Calculated properties

At the HISS level, a Si DB backed by three Si atoms near the Si(001)/SiO$_2$ interface (0.7 Å into the Si from interface 2, total charge 0, reaction: Si-H → bare Si + H in a nearby bond) (remark: one path at one site in one model; the same calculation in HSE06 missed its lab check) shows an activation barrier in the forward direction of 2.58 eV. According to HSE06-D3(BJ)//r²SCAN+rVV10, the reaction O-H* + O-SiH3* → (O)2SiH2* + H2 (later ligand exchange; following O-H* + SiH3(NiPr2) → O-SiH3* + HNiPr2; the grafted Si is bonded to two O of the surface) on hydroxylated m-HfO$_2$($\bar{1}$11) with 2.3 terminal and 2.3 bridging OH per nm² (A$_{cell}$ = 1.31 nm²) (remark: not checked against measurements; includes a rearrangement after desorption) has a desorption energy of the gaseous byproduct of -0.12 eV. At the harmonic transition-state theory on RPBE//rev-vdW-DF2 level, the reaction RuCp2* + H* → Ru(Cp)* + CpH* on Ru(10-15) precovered with 11.8 H per nm² (slab cell with a surface area of 1.69 nm²) (remark: an adsorbate's ring lies on the surface, and has nearly left its metal; the barrier may be far too high, as the path may not begin at the reactant's lowest pose; the barrier may be too low, as DFT didn't follow the whole path; DFT didn't follow the whole path; may be too fast, as any rise to the separated fragments isn't counted) shows a log10 of the forward rate coefficient in s⁻¹ per surface site at 200 °C, for unit coverages of the reactants of -4.6, a log10 of the forward rate coefficient in s⁻¹ per surface site at 300 °C, for unit coverages of the reactants of -1.3 and a log10 of the forward rate coefficient in s⁻¹ per surface site at 400 °C, for unit coverages of the reactants of 1.0. At the DFT (r2SCAN) level, magnesium diffusion along the coincidence-site-lattice interface between copper (111) and titanium-terminated TiN(111) (4:3 coincidence cell, rotation angle 30°, TiN strained by -2.4% and -2.4%) (remark: this method missed its lab check; an idealized interface) shows a segregation energy from the Cu lattice interior, most stable bulk site as reference (negative = stable segregation) of -0.01 eV. At the r²SCAN ΔSCF level, an O atom (bonded to 4 Hf at 2.14 to 2.25 Å; 3.6 Å from the defect's centre; 4.2 Å into the monoclinic HfO2(010) from the electrode's outer plane) at F on O's site (2.4 Å into the monoclinic HfO2(010) from the electrode's outer plane) in a stack of monoclinic HfO$_2$(010) film contacted on both sides by Pt(111) (remark: atoms' shifts narrowly missed their lab check; one small model of the interface) shows an O 1s BE shift vs. the same atom without the defect of 0.18 eV. According to DFT (PBEsol), randomly placed Sb atoms on Al sites in RuAl (Pm-3m) (6.1 per 100 lattice sites, or 12% of the Al sites) has a root mean square deviation (RMSD) of atomic positions from the lattice sites of 0.05 Å and a largest eigenvalue of the strain tensor relative to the volume-matched perfect crystal, in any cell, accurate to within 2 points of 0.2 %. At the optB88-vdW//rev-vdW-DF2 level, the reaction Rh(acac)(cod)* → Rh(cod)* + acac* on Rh(211) precovered with 4.5 Si per nm² (1.78 nm² cell, acac: acetylacetonate, cod: 1,5-cyclooctadiene) (remark: the same calculation in rev-vdW-DF2 missed its lab check on clean surfaces' barriers; the clean surface was searched harder than the layer; only an estimate, as no saddle converged; it binds differently on the clean surface) shows a change in transition-state energy from the clean surface, with both energies relative to the gas of 0.41 eV. According to DFT (PBEsol), substitutional Al on the Si site at the Si-terminated CoSi$_2$(111)/N-terminated WC-type TaN(0001) coincidence interface (area per solute 0.86 nm², supercell with 7:12 surface cells, rotation angle 10.9°, in-plane strains in TaN of -2.2% and -2.2%) (remark: the same calculation in r2SCAN missed its lab check; an idealized interface, with no sites tried inside the TaN; a lower structure may exist; the clean interface may be only metastable; the conductor would break within itself first; the fracture surfaces are metastable) has a Rice-Wang change in work of separation per solute atom, solute on the CoSi$_2$ fracture surface (negative if embrittling) of 0.77 eV. At the r²SCAN + harmonic transition-state theory level, an O vacancy near the interface of monoclinic HfO$_2$(001) on amorphous SiO$_2$ (0.6 Å into the amorphous SiO2 from interface 1, total charge +2, reaction: H in the O vacancy + H on a nearby anion → the vacancy + H2) (remark: one path at one site in one model; only H's modes are counted, with one too many at the saddle; no tunnelling; not checked against measurements) shows a KIE (k$_H$/k$_D$) of the forward reaction at 125 °C of 1.2, a KIE (k$_H$/k$_D$) of the forward reaction at 400 °C of 1.1, a reverse H/D kinetic isotope effect at 125 °C of 0.6 and a reverse H/D kinetic isotope effect at 400 °C of 0.9. At the LAK on r²SCAN geometries level, a Ga atom (bonded to 5 O at 1.88 to 2.03 Å) in amorphous ternary oxide containing gallium and zinc in a mole ratio of 2 to 1 (defect-free, melt-quenched sample 3) (remark: such values missed their lab check; a learned potential made the glass; the sign means little, as η is near 1) shows a gallium-71 quadrupolar coupling C_Q of -13.7 MHz. According to HSE06-D3(BJ)//r²SCAN+rVV10, the reaction Si-H* + Zr(NEtMe)4 → Si-Zr(NEtMe)3* + HNEtMe (ligand exchange on a hydrogen-ended surface) on (2×1) dimer reconstruction of silicon (100) bearing one chemisorbed hydrogen atom on each dimer atom (A$_{cell}$ = 1.18 nm²) (remark: not checked against measurements; crowded by its periodic images; the saddle covers only part of the step) has a transition-state energy above the adsorbed reactants of 0.48 eV, a relative energy of the TS (separated reactants = 0) of -0.48 eV and a reverse barrier height measured from the adsorbed product state of 0.40 eV. At the LDA on r²SCAN+rVV10 geometries level, a free-standing (011) film of 6 cation layers cut from polar orthorhombic (Pca21) Hf0.5Zr0.5O2 (polar axis c, Hf and Zr in alternate planes, with 1 × (F⁻ added on the positive face and O replaced by F on the negative face) per 37 Å² cell) (remark: not checked against measurements; the bare film is only metastable) shows a reaction energy ΔE$_r$ of the bare film with HF, releasing H$_2$O, per pair of charges placed on the faces (negative if exothermic) of -4.230 eV. According to HSE06 ΔSCF on r²SCAN geometries, a Zn atom (neighbours O at 1.87, 1.95 and 2.12 Å; H at 1.71 Å; nearest metal In at 2.88 Å; 1.71 Å from the defect) at an O vacancy holding one H (charge +1; as H on metal; the missing O was bonded to 2 In and 2 Zn; nearest metals Zn at 1.9 Å, In at 2.1 Å, In at 2.2 Å, Zn at 2.3 Å and Zn at 3.0 Å) in amorphous In-Zn oxide (In:Zn = 1:1) (remark: not checked against measurements; a learned potential made the glass; without the cell's charged background, about 0.2 eV higher per unit of positive charge) has a ΔE$_B$(Zn 2p) with respect to the pristine-film Zn average of 0.39 eV. At the DFT (r2SCAN) level, an O atom (bonded to 2 In and 1 Zn; 1.63 Å from the defect) at interstitial H (charge -1; as a hydroxyl; nearest metals Ga at 2.3 Å, In at 2.7 Å, Zn at 2.7 Å, In at 2.9 Å and In at 3.0 Å) in amorphous In-Ga-Zn-O (In:Ga:Zn = 2:1:3) (remark: not checked against measurements; a learned potential made the glass; the structure isn't a minimum in HSE06; it may ionize in a larger cell; metals trap two of the electrons, and in HSE06 such forms are almost never as stable as charge +1; without the cell's charged background, about 0.2 eV higher per unit of positive charge; with the core hole its sign may differ) shows an initial-state O 1s core-level binding energy shift relative to the O average in the defect-free film of -0.17 eV and an initial-state O 1s core-level binding energy shift relative to the same atom in the defect-free structure of 0.15 eV. According to LAK on r²SCAN geometries, an O atom (bonded to 2 In and 2 Zn; 2.47 Å from the defect) at interstitial H (charge -1; as H on metal; nearest metals Zn at 1.6 Å, In at 1.9 Å, Zn at 2.1 Å, Zn at 2.6 Å and Zn at 3.2 Å) in amorphous ternary oxide containing indium and zinc in a mole ratio of 1 to 2 (remark: such values missed their lab check; a learned potential made the glass; usually not the lowest form at this charge; the sign means little, as η is near 1) has an oxygen-17 quadrupolar coupling C_Q of -1.47 MHz. At the rev-vdW-DF2 level, the SiH$_2$I adsorbate on the Si termination of HfSi(210) (axis convention b < c < a) (remark: some starts fell apart, so it may be short-lived) shows a shortest Si–Hf bond length between adsorbate and surface of 2.62 Å, a shortest Si-Si bond length at the adsorbate/surface interface of 2.84 Å, a shortest H–Hf bond length between adsorbate and surface of 2.10 Å, a shortest I–Hf bond length between adsorbate and surface of 2.98 Å, a d$_{max}$(Si-H) within the adsorbate of 1.61 Å and a Si–I bond length in the adsorbate of 2.81 Å. According to hybrid DFT (HSE06), an N atom (bonded to 3 Ge at 1.82 to 1.88 Å; 3.7 Å from the defect's centre; 0.9 Å into the amorphous GeO2 from the interface) at a Ge dangling bond (backed by three Ge) (charge 0; spin moment 1 μB; 0.9 Å into the Ge from the interface) in a stack of nitrided Ge(001)/GeO$_2$ stack (remark: one small model of the interface) has a N IAO charge (ground state) of -0.96 e. According to a mean-field microkinetic model on r²SCAN+rVV10//rev-vdW-DF2 (worse than guessing on published processes), Pt thermal ALD on Pt(111) with Pt(CH$_2$CHCH$_2$)$_2$ as the precursor and H$_2$O as the co-reactant (doses: 10 Pa for 2 s then 100 Pa for 10 s, with 5 s purges) (remark: this model missed its lab check; the precursor already loosens a ligand as it lands; the model has no sink for the precursor's carbon, so any that stays limits growth; no growth of Pt, with solid C favoured; that may be false, as this functional puts deposition too far uphill; a gap in growth may be false, as a full layer can jam in the model) has a net growth per cycle of platinum at a deposition temperature of 300 °C of 0.00 atoms/nm². At the DD-RSH-CAM level, Mg$_{\mathrm{Al}}$ in AlGa$_3$P$_4$ (P$\bar{4}$3m) (ordered alloy) (remark: this method missed its lab check) shows a highest thermodynamically stable charge state of 0.00 e and a minimum stable charge state of -1 e. At the LDA on PBEsol geometries level, W$_{60}$Si$_{15}$C$_{25}$ as a non-crystalline solid (amorphized by a melt-quench cycle) (remark: a learned potential made the glass) shows a total DOS per atom at the Fermi energy of 0.48 states/(eV atom). According to HISS, an O vacancy near the interface of SiO2 on the polar faces of 4H-SiC (model 3) (1.9 Å into the amorphous SiO2 from interface 1, the Si face, (0001), of 4H-SiC against SiO2, total charge 0, reaction: Si-Si + H2 → Si-H + H-Si) (remark: one path at one site in one model; not checked against measurements) has an apparent activation energy relative to the separated neutral site and gas-phase H$_2$ of 2.02 eV and a formation energy of the final state from the neutral site and gas-phase H$_2$ of -0.92 eV. At the DFT (r2SCAN) level, an O atom (bonded to 3 Ga; 3.79 Å from the defect) at interstitial H (charge +1; as a hydroxyl; nearest metals Ga at 2.4 Å, Ga at 2.4 Å, Ga at 2.6 Å, Zn at 2.7 Å and Zn at 3.1 Å) in amorphous ternary oxide containing gallium and zinc in a mole ratio of 5 to 1 (remark: not checked against measurements; a learned potential made the glass; without the cell's charged background, about 0.2 eV higher per unit of positive charge; with the core hole its sign may differ) shows an initial-state O 1s core-level binding energy shift relative to the O average in the defect-free film of -0.36 eV and an initial-state O 1s core-level binding energy shift relative to the same atom in the defect-free structure of -0.36 eV. According to LAK on r²SCAN geometries, an O atom (bonded to 2 In and 2 Zn; 3.12 Å from the defect) at an O vacancy with one H 3.7 Å away (charge -1; as H on metal; the missing O was bonded to 1 In and 2 Zn; the metals nearest to the vacant site are Zn at 1.7 Å, In at 1.8 Å, Zn at 1.8 Å, Zn at 3.0 Å and In at 3.4 Å) in amorphous ternary oxide containing indium and zinc in a mole ratio of 2 to 1 (remark: such values missed their lab check; a learned potential made the glass; it may ionize in a larger cell; metals trap two of the electrons, and in HSE06 such forms are almost never as stable as charge +1) has an oxygen-17 quadrupolar coupling C_Q of -1.63 MHz. According to DFT (r2SCAN), C$_{\mathrm{Al}}$ in α-aluminum(III) oxide (N↑ − N↓ equivalent to 1 μB at q = +2 and 0 μB at q = +1) has a ΔQ in the one-dimensional configuration coordinate diagram (+2/+1) of 1.20 amu^½ Å and a largest atomic displacement between the +2 and +1 charge states of 0.11 Å. At the r²SCAN+rVV10 level, a free-standing ZrO$_2$ slab (parent phase: polar orthorhombic Pca21, orientation: (111), cation layers: 6) (P$_s$ ∥ c, OH⁻-covered positive face and H⁺-covered negative face (1 each), 1 Sr on Zr and 1 V_O per 46 Å² cell, dopants in the middle layers) (remark: not checked against measurements; the doped film is only metastable; sensitive to the arrangement of H; its sign can depend on which middle layer the dopants took) shows a change in vacuum-level discontinuity on dopant incorporation (surface with positive polarization charge minus surface with negative polarization charge) of 0.13 eV. According to r²SCAN on r²SCAN+rVV10 geometries, the adsorbed product of the step OH* + H2S → SH* + H2O on hydroxyl-terminated bixbyite In$_2$O$_3$(111) with 3.4 bridging OH groups per square nanometer (surface coverage 0.56 nm⁻²) (remark: the product may have lower forms) has an adsorbate-induced vacuum level shift relative to the adsorbate-free surface of 0.23 eV. At the r²SCAN on HSE06 geometries level, Ca on Ga's site next to interstitial Li in wurtzite GaN (P63mc) (charge +1, spin 1/2, about Cs symmetry, nucleus: Ca with 5 N at 2.17 to 2.88 Å and 1 Li at 2.47 Å, part of the defect, 2.17 Å from the atom with the most spin) shows an eQV_zz/h for ⁴³Ca of 0.92 MHz and a net spin within the atom's Voronoi cell of 0.042 electrons. At the PBEsol ΔSCF on r²SCAN geometries level, an added N atom (bonded to 3 Ti at 2.01 to 2.34 Å, 2 Al at 2.07 to 2.09 Å and 1 Hf at 2.34 Å; 0.3 Å outside the electrode's outer plane) at interstitial N (0.3 Å outside the electrode's outer plane) in a stack of Ti$_3$AlC(001)–amorphous HfO$_2$–Ti$_3$AlC(001) junction (remark: atoms' shifts narrowly missed their lab check; one small model of the interface; the stack's own moments are left out; the oxide's binding energies are probably too high) shows a N 1s BE (vs. E$_F$, calibrated to one measured line) of 397.42 eV. At the r²SCAN+rVV10 level, the reaction Ge-Se + H2O → Ge-OH + H-Se of one molecule with one Ge-Se bond in GeSe with an amorphous structure (molecular precursor state at one 89° Ge–Se–Ge bridge selected for a low transition state, bond to be broken 2.52 Å, 3 Se on the attacked Ge, 2 Ge on the leaving Se) (remark: a learned potential made the glass) shows a leaving-group distance d(Ge–Se_lg) at the attacked Ge of 2.52 Å, a separation between the Ge under attack and the incoming molecule's O of 3.98 Å, a r(O_mol···H_transferred) of 0.98 Å and a distance between the leaving Se and the transferred H of 3.79 Å. According to RPBE, a near-interface N dangling bond back-bonded to two Si for Si$_3$N$_4$ on polar Al$_{0.25}$Ga$_{0.75}$N faces (2.4 Å into the amorphous Si3N4 from interface 2, the N face, (000-1), of Al0.25Ga0.75N against Si3N4, total charge 0, reaction: N-H + H′2 → N-H′ + HH′) (remark: one path at one site in one model; an end point may not be fully relaxed; more than one step, with one saddle converged; not checked against measurements) has a transition-state energy relative to the isolated neutral passivated site and gas-phase H$_2$ of 1.93 eV. At the DFT (r2SCAN) level, an O atom (bonded to 3 Ga; 2.89 Å from the defect) at an O vacancy holding two H (charge +2; as one H on metal and a hydroxyl; the missing O was bonded to 1 In and 2 Ga; nearest metals Ga at 1.8 Å, Ga at 1.9 Å, In at 2.3 Å, Ga at 3.1 Å and Ga at 3.3 Å) in amorphous ternary oxide containing indium and gallium in a mole ratio of 1 to 5 (remark: such values missed their lab check; a learned potential made the glass) shows an oxygen-17 quadrupolar coupling C_Q of 5.67 MHz and an electric field gradient asymmetry parameter of 0.17. According to transition-state theory on r²SCAN+rVV10, Hf/Mo(211) (single adatom) (remark: this method missed its lab check on barriers; the slab's magnetism may be an artefact) has a rate constant k$_{hop}$(25 °C) per path, easiest direction of 93000 s⁻¹, a rate constant k$_{hop}$(100 °C) per path, easiest direction of 2.7e+06 s⁻¹, a rate constant k$_{hop}$(250 °C) per path, easiest direction of 1.3e+08 s⁻¹ and a rate constant k$_{hop}$(400 °C) per path, easiest direction of 1.1e+09 s⁻¹.